Simulation summary

Crystal, Space group, System, Functional, Result
AlMgLiH6, P321, -, r2SCAN, "lattice thermal conductivity along the most conductive direction at room temperature (BTE, r2SCAN) 11.87 W/(m·K)"
Zn5SeS4, I-4, temperature: 300, r2SCAN, "lattice thermal conductivity along the most conductive direction at room temperature (BTE, r2SCAN) 23.78 W/(m·K); Tr(κL)/3 of the isotopically pure material at room temperature (BTE, r2SCAN functional) 24.64 W/(m·K); four-phonon contribution to the total scattering rate of heat-carrying phonons at room temperature (BTE, r2SCAN) 15.4 %; thermal-conductivity-weighted median phonon mean free path at room temperature from r2SCAN BTE calculations 249.0 nm; aa component of the lattice thermal conductivity tensor at room temperature (BTE with r2SCAN force constants) 23.78 W/(m·K); lattice thermal conductivity along the b axis at room temperature (BTE, r2SCAN) 23.78 W/(m·K)"
BeSnP2, I-42d, "temperature: 300, grain: 1000", r2SCAN, "lattice thermal conductivity along the most conductive direction at room temperature (BTE, r2SCAN) 36.82 W/(m·K); Tr(κL)/3 of the isotopically pure material at room temperature (BTE, r2SCAN functional) 42.05 W/(m·K); four-phonon contribution to the total scattering rate of heat-carrying phonons at room temperature (BTE, r2SCAN) 6.9 %; thermal-conductivity-weighted median phonon mean free path at room temperature from r2SCAN BTE calculations 425.9 nm; aa component of the lattice thermal conductivity tensor at room temperature (BTE with r2SCAN force constants) 36.82 W/(m·K); lattice thermal conductivity along the b axis at room temperature (BTE, r2SCAN) 36.82 W/(m·K)"
AuAgO2, P2_1/c, -, r2SCAN, "lattice thermal conductivity along the most conductive direction at room temperature (BTE, r2SCAN) 8.99 W/(m·K)"
La2CaSe4, I-42d, -, r2SCAN+rVV10, "lattice thermal conductivity along the most conductive direction at room temperature (BTE, r2SCAN) 1.54 W/(m·K); r²SCAN+vdW ratio κph(50 nm grains)/κph(bulk) at room temperature 76.1 %"
CuAu-I ordered InGaAs2, P-4m2, -, r2SCAN, "lattice thermal conductivity along the most conductive direction at room temperature (BTE, r2SCAN) 22.15 W/(m·K); lattice thermal conductivity enhancement on isotopic purification at room temperature (r2SCAN) 0.51 %"
GaZn2AgS4, I-42m, -, r2SCAN+rVV10, "lattice thermal conductivity along the most conductive direction at room temperature (BTE, r2SCAN) 4.79 W/(m·K)"
Al2ZnGeN4, Pmn2_1, temperature: 300, r2SCAN, "lattice thermal conductivity along the most conductive direction at room temperature (BTE, r2SCAN) 74.87 W/(m·K); Tr(κL)/3 of the isotopically pure material at room temperature (BTE, r2SCAN functional) 76.00 W/(m·K); four-phonon contribution to the total scattering rate of heat-carrying phonons at room temperature (BTE, r2SCAN) 2.7 %; thermal-conductivity-weighted median phonon mean free path at room temperature from r2SCAN BTE calculations 601.0 nm; aa component of the lattice thermal conductivity tensor at room temperature (BTE with r2SCAN force constants) 74.87 W/(m·K); lattice thermal conductivity along the b axis at room temperature (BTE, r2SCAN) 64.16 W/(m·K)"